First-principles data

1. Ag2Cu3 (P4/m), (121) facet: r2SCAN adsorption energy of the undissociated H2O molecule with the r²SCAN meta-GGA -0.32 eV
2. Y6O (Pnma): r2SCAN largest atomic magnetic moment 0.16 μB, net magnetization 0.00 T, absolute DOS spin polarization at EF 0.00 %, energy of the lowest non-ferromagnetic order relative to the ferromagnetic state -21 meV per magnetic atom